First-principles data

At the PBE+D3(BJ) level, N substituting for S (next to 3 Ti) in MoS₄Ti [P6̄m2, No. 187] (1 of 16 replaced) shows a substitution energy E_sub of 0.99 eV.
At the PBEsol level, a neutral Mo-site vacancy (next to 4 Co and 4 Mo) in AlCoMo₂ [F4̄3m, No. 216] (vs. pure elements, 32 atoms/cell) (remark: doubtful: it includes the strain energy of another functional's geometry) shows a ΔE_f of 2.50 eV.